Calculated properties

Task: estimate the PBEsol result for a neutral P-on-As antisite (site 2 of 3) in Al5GaNP2As3 in Cm (36-atom cell).
Answer: calculated energy gap between occupied and unoccupied states 0.139 eV

Q: What does PBE+D2 give for a two-dimensional structure of ordered Zr0.5Ti0.5Se2 in No. 10 (3 layers) (remark: doubtful: it includes the strain energy of another functional's geometry)?
A: The cleavage energy Ecl is 0.28 J/m2.

Q: What does SevenNet-0 (machine-learned potential) give for a neutral vacant scandium site (Va_Sc) in COSc2 in No. 166 (28-atom cell, from the pure elements)?
A: The ΔEf is 4.67 eV.

Task: estimate the MACE-MPA-0 (machine-learned potential) result for MoNTi in No. 119.
Answer: volume 12.2 Å³ per atom